Calculated properties

Task: estimate the HSE06 result for a (110)-oriented CaSrO₂ surface (P4/mmm) (17.4 Å thick film).
Answer: ionization potential (IP) 4.47 eV

Q: What does HSE06 give for a (010)-oriented Zn₃CdS₄ surface (Cm) (7.7 Å thick film)?
A: The ionization potential (IP) is 6.82 eV.

Task: estimate the HSE06+D3(BJ) result for a 2D slab of Zr₂HfSe₂Te₄ (Cm) (layer number N = 1).
Answer: ionization potential (IP) 5.05 eV

Q: What does r2SCAN give for a (110)-oriented Cr₃Ca₂O₈ surface (C2/m) (15.3 Å thick film)?
A: The ionization potential (IP) is 4.70 eV.

Task: estimate the vdW-DF result for a (100)-oriented CdCaBaPAs surface (Cmc2₁) (8.7 Å thick film).
Answer: ionization potential (IP) 3.46 eV

Q: What does PBEsol give for a (10-10)-oriented ZrLa₂CaO₆ surface (R-3) (5.2 Å thick film)?
A: The ionization potential (IP) is 4.81 eV.

Task: estimate the HSE12s result for a (100)-oriented BaRbBr₃ surface (Pmmn) (7.3 Å thick film).
Answer: ionization potential (IP) 6.31 eV

Task: estimate the LDA result for a (100)-oriented Ga₆PAs₅ surface (C2) (17.9 Å thick film).
Answer: ionization potential (IP) 4.97 eV

Q: What does PBEsol give for a 2D slab of Ge₂SeTe (remark: doubtful)?
A: The ionization potential (IP) is 4.12 eV.

Task: estimate the PBEsol result for a (11-20)-oriented SnCdPbS₃ surface (P3m1) (8.1 Å thick film).
Answer: ionization potential (IP) 4.69 eV

Task: estimate the r2SCAN result for a (11-20)-oriented KFrCl₂ surface (R-3m) (4.7 Å thick film).
Answer: ionization potential (IP) 6.10 eV

Q: What does AM05 give for the (100) surface of GaAl2N3 (I-4m2) (9.4 Å film)?
A: The ionization potential (IP) is 5.50 eV.

Task: estimate the r2SCAN result for the (11-20) surface of Rb4SeTe (R-3m) (5.8 Å film).
Answer: ionization potential (IP) 3.36 eV

Task: estimate the HISS+SOC result for the (11-20) surface of CdZn4Se4Te (R3m) (6.1 Å film).
Answer: ionization potential (IP) 6.24 eV

Task: estimate the HISS result for aluminum on the germanium site in a sheet of GeO (dopant: Al, 12.5%) (remark: doubtful).
Answer: ionization potential (IP) 4.86 eV

Task: estimate the TASK result for a (010)-oriented SrTeO₄ surface (P2/c) (12.1 Å thick film).
Answer: ionization potential (IP) 5.59 eV

Task: estimate the LDA result for a 2D slab of CrPS₃Te.
Answer: ionization potential (IP) 5.62 eV

Task: estimate the vdW-DF3-opt2 result for the (100) surface of Mg3ZnO4 (P4/nmm) (7.5 Å film).
Answer: ionization potential (IP) 4.62 eV

Task: estimate the HSE12 result for a (100)-oriented BiVO₃ surface (Pnma) (8.4 Å thick film) (remark: doubtful: this k-mesh is coarse for a metal).
Answer: ionization potential (IP) 5.51 eV

Q: What does HSEsol give for a (100)-oriented PbBrI surface (Pnma) (8.7 Å thick film)?
A: The ionization potential (IP) is 6.44 eV.

Q: What does HSE06 give for a (001) film of RhNbO4 (about 13 Å thick (on the ordered crystal's own axes))?
A: The ionization potential (IP) is 6.92 eV.

Task: estimate the HSE06 result for the (110) surface of KAg3Te2 (C2/m) (8.6 Å film).
Answer: ionization potential (IP) 4.45 eV

Q: What does HSE06 give for a (100)-oriented Cs₂N₃Br surface (P4/mbm) (12.5 Å thick film)?
A: The ionization potential (IP) is 5.73 eV.

Q: What does BEEF-vdW give for a 2D slab of CoAuF₆?
A: The ionization potential (IP) is 8.56 eV.

Q: What does HISS give for a (110)-oriented Mg₃BN₃ surface (P4/mmm) (10.9 Å thick film)?
A: The ionization potential (IP) is 4.53 eV.

Task: estimate the PBEsol result for a (11-20)-oriented SnGe₄S₂Se₃ surface (R3m) (3.9 Å thick film).
Answer: ionization potential (IP) 4.92 eV

Task: estimate the MS0 result for a 2D slab of YHBrI (P-3m1) (layer number N = 1) (remark: doubtful).
Answer: ionization potential (IP) 6.35 eV

Task: estimate the r2SCAN result for a (100)-oriented Al₂InNP₂ surface (Imm2) (5.6 Å thick film).
Answer: ionization potential (IP) 5.60 eV

Q: What does r2SCAN+rVV10 give for a (001)-oriented ScBN₂ surface (C2/m) (14.6 Å thick film)?
A: The ionization potential (IP) is 4.28 eV.

Task: estimate the HLE17 result for a (110)-oriented AgAt surface (F-43m) (11.7 Å thick film) (remark: doubtful: the cells may differ in a second way, such as a distortion that only some of them made, so their differences needn't come from the stated change).
Answer: ionization potential (IP) 7.21 eV

Q: What does mBEEF give for a (110)-oriented GeSiC surface (I4₁md) (7.1 Å thick film)?
A: The ionization potential (IP) is 5.59 eV.

Task: estimate the HSE06 result for a (010)-oriented HfSr₂Te₄ surface (Pbam) (13.1 Å thick film).
Answer: ionization potential (IP) 4.88 eV